Simulation summary

compound & space group & theory & formation energy from the elements [eV per atom] & measured \\
\hline
perovskite CuSeO$_3$ & Pnma & r2SCAN & -0.77 & CuSeO3 (orthorhombic, Pbca): formation enthalpy = -431.5 kJ/mol (298 K) \\
ordered Hg$_{0.25}$Zn$_{0.75}$O & Pmn2$_1$ & HSE06 & -1.17 & - \\
Ca$_2$GaPbN & P2$_1$/m & r2SCAN & -0.76 & - \\
Ti$_2$Ta$_2$In & I4/mmm & r2SCAN & -0.15 & - \\
Mg$_4$PdGa & F$\bar{4}$3m & r2SCAN & -0.34 & - \\
YTe2 & P4/nmm & r2SCAN+rVV10 & -1.38 & - \\
ordered Hg$_{0.2}$Zn$_{0.8}$Te$_{0.2}$Se$_{0.8}$ & Imm2 & r2SCAN & -0.67 & - \\
Fe$_{31}$Pd$_{32}$Sb & I4/mmm & r2SCAN & -0.12 & - \\